crystal & symmetry & method & volume [Å3/atom] \\
\hline
AgNaSn₂Cl₆ & R3, No. 146 & HSE06 & 30.9 \\